First-principles data

[DFT-r2SCAN] ordered Cd0.6Hg0.4Se (space group R3m, #160) (remark: doubtful: the gap is so narrow that the bands may be crossed or inverted): calculated smallest valence-to-conduction band gap at the same k-point = 0.100 eV
[DFT-HSE06] NaAuSe (space group P6_3/mmc, #194): calculated E_g = 0.00 eV
[DFT-r2SCAN] Ge2SnSiO8 (space group Pmmm, #47): m_h* (harmonic average over directions) = 1.480 m₀, G_H = 139.6 GPa, modulus of elasticity (Hill average) = 353.7 GPa, ν_VRH = 0.267, v_L (polycrystal) = 8.543 km/s
[optPBE-vdW] orthorhombic CdSnO3 (remark: doubtful: it includes the strain energy of another functional's geometry): formation enthalpy = -1.57 eV per atom
[PET-OMat-S (machine-learned potential)] IrAl (space group P2_13, #198): atomic volume = 14.3 Å^3/atom
[DFT-r2SCAN] YbH4P2 (space group I4_1/amd, #141): formation enthalpy = -0.40 eV per atom
[TASK] H4CuO2Cl2 (space group Pmna, #53) (remark: doubtful): CBM effective mass = 3.24 m₀
[HSE06+BSE] Ca6MoW3O18 (space group R3, #146): binding energy of the first direct exciton = 1.941 eV, energy of the first bright exciton = 3.685 eV, refractive index at 589 nm including excitonic effects = 2.003
[HISS] Co3RuAl2 (space group Cm), on the lattice of Co3NiAl2 (remark: doubtful: the cell isn't fully relaxed): total magnetic moment per atom = 0.83 Bohr magnetons per atom
[PET-OMat-S (machine-learned potential)] SrPdIn (space group P-62m, #189): atomic volume = 25.5 Å^3/atom
[TM] MoRh2 (space group I4/mmm, #139): near-Fermi-level density of states (DOS, window half-width ≈ 0.2 eV) = 0.827 states/eV per atom, mean magnitude of the group velocity on the Fermi surface = 5.195 10⁵ m/s
[HSE06+D3(BJ)] TaWS2Te2 (space group P3m1, #156), under biaxial strain of -1.2% in the (0001) plane (remark: doubtful: the average over energy may be far from the value at the Fermi level itself, and can even change the other way): near-Fermi-level density of states (DOS, window half-width ≈ 0.4 eV) = 0.397 states/eV per atom
[DFT (LDA)] Nb2TaSiGe5 (space group C2): calculated E_g = 0.00 eV
[DFT-r2SCAN] KGaBr6 (space group P1, #1), uniaxial strain ∥ [001]: -2%: largest K–ligand distance in the first coordination shell = 3.782 angstrom
[PBE0] Al3GaN3P (space group Cm): calculated E_g = 1.92 eV
[DFT-r2SCAN] SrLaRu2Pb2 (space group P4mm, #99): formation enthalpy = -0.29 eV per atom
[MS2] Ni2BiSbAs2 (space group P2_1, #4), in the unit cell of Pt2BiSbAs2: near-Fermi-level density of states (DOS, window half-width ≈ 0.4 eV) = 0.468 states/eV per atom
[WC] Ti6TlInN2 (space group P4/mmm, #123) (remark: doubtful: it includes the strain energy of another functional's geometry): formation enthalpy = -1.03 eV per atom
[DFT-r2SCAN] Ti4RuPt (space group P4/mmm, #123): formation enthalpy = -0.67 eV per atom
[DFT-HSE06] ScRhSnAl4 (space group P4/mmm): formation enthalpy = -0.67 eV per atom
[DFT-PBEsol] HfIr (space group P4/mmm, #123), in the unit cell of NbIr: elastic constant C13 = 276.1 GPa, elastic constant C33 = 415.9 GPa, elastic constant C44 = 71.03 GPa, ν_VRH = 0.401, v_L (polycrystal) = 4.490 km/s, transverse acoustic velocity v_T in polycrystalline form = 1.822 km/s
[SevenNet-0 (machine-learned potential)] Ag2InBr5 (space group Cmcm, #63) (remark: doubtful: it relaxed to a cell whose proportions differ from the given one's by over 8%): formation enthalpy = -0.68 eV per atom
[SevenNet-l3i5 (machine-learned potential)] Nb2Ti3Cu4 (space group P-3m1, #164): formation enthalpy = -0.01 eV per atom
[GW (G0W0 from HSE06)] Ba6SnO8 (space group Fm-3m, #225): calculated smallest valence-to-conduction band gap at the same k-point = 3.144 eV